Simulation summary

cubic SrVO3 (Pm-3m), +4.5% shear strain between [110] and [001] | DFT-r2SCAN | density of states within about 0.2 eV of the Fermi level: 0.293 states/eV per atom | spin polarisation near the Fermi level: 92.27 % | largest spin moment on one atom: 0.882 μB | energy relative to the unstrained cell: 9.003 meV/atom | shear stress: 5.681 GPa